Calculations on the reaction O-H* + Mo(PhEt)2 → O-Mo(PhEt)(PhEt·H)* (Mo(PhEt)2 = bis(ethylbenzene)molybdenum) on low-cristobalite SiO2(101) carrying 4.9 single (non-geminal) silanols per nm² (surface cell area 1.63 nm²) with HSE06-D3(BJ)//r²SCAN+rVV10 (remark: not checked against measurements) yield an energy of the adsorbed products relative to the separated reactants of -0.53 eV.
With r²SCAN+rVV10, we obtain for the reaction Hf(OtBu)4 → Hf(OtBu)3* + OtBu* (Hf(OtBu)4 = tetrakis(tert-butoxo)hafnium) on amorphous Al2O3 with no terminating surface groups (surface cell area 1.11 nm²) (remark: not checked against measurements; one patch of a glass that a learned potential made) an energy of the adsorbed products relative to the separated reactants of -4.83 eV.
Calculations on the reaction Mo(C6H6)2 → C12H11Mo* + H* (by C-H scission, and then H2O leaves to the gas, taking the surface's OH with it) on amorphous MoO3 with 4.1 OH per nm² (a model of molybdenum's native oxide) (1.46 nm² cell) with r²SCAN+rVV10 (remark: not checked against measurements; a structure isn't fully relaxed; one patch of a glass that a learned potential made; other bonds change too; the path was followed in a higher electronic state) yield a reaction energy before product desorption, relative to the separated reactants, with the surface annealed of -1.86 eV and an energy required to desorb the gaseous product of 0.97 eV.
Calculations on the reaction O-H* + MoO2Cl2 → O-MoO2Cl* + HCl at a full inhibitor layer of 3-hexyne (bound by hexyne + H* → C6H11*; 2.5 per nm²), less one molecule per cell, on amorphous HfO2 with 6.7 OH/nm² (surface cell area 1.19 nm²) with HSE06-D3(BJ)//r²SCAN+rVV10 (remark: not checked against measurements; one patch of a glass that a learned potential made) yield an energy of the adsorbed products relative to the separated reactants of -1.40 eV and a reaction energy between isolated reactants and isolated products of -0.81 eV.
Calculations on the reaction N-H* + Hf(OtBu)4 → N-Hf(OtBu)3* + tBuOH (Hf(OtBu)4 = tetrakis(tert-butoxo)hafnium) on a-Si3N4 with 4.3 F/nm² and 4.3 NH/nm² (surface cell area 1.16 nm²) with ωB97M-V//r²SCAN+rVV10 (remark: not checked against measurements; its edge-sharing tetrahedra may be unusually reactive; one patch of a glass that a learned potential made; the slab has a lower form) yield an energy of the adsorbed products relative to the separated reactants of -1.47 eV, a reaction energy between isolated reactants and isolated products of -0.56 eV and an energy required to desorb the gaseous product of 0.91 eV.
Calculations on the reaction Ru(tmm)(CO)3 → Ru(CO)3* + tmm* (Ru(tmm)(CO)3 = tricarbonyl(trimethylenemethane)ruthenium) on NiAl(110) (clean surface) (surface cell area 0.92 nm²) with r²SCAN+rVV10 (remark: not checked against measurements) yield a reaction energy before product desorption, relative to the separated reactants, with the surface annealed of -1.88 eV.
With rev-vdW-DF2//r²SCAN+rVV10, we obtain for the reaction MoO2Cl2 → MoO2Cl2* (in which the surface's Ge-Ge bond parts) on Ge(100)-(2×1), with one H on each dimer atom (1.28 nm² cell) (remark: not checked against measurements) a reaction energy before product desorption, relative to the separated reactants, with the surface annealed of -0.38 eV.
Calculations on the reaction O-H* + Ru(PhEt)(Et-chd) → O-Ru(PhEt)(Et-chd·H)* (Ru(PhEt)(Et-chd) = (1-ethyl-1,4-cyclohexadiene)(ethylbenzene)ruthenium) on amorphous InGaZnO4 with 6.9 OH per nm² (1.16 nm² cell) with r²SCAN+rVV10 (remark: not checked against measurements; one patch of a glass that a learned potential made; the slab has a lower form) yield an energy of the adsorbed products relative to the separated reactants of -1.10 eV.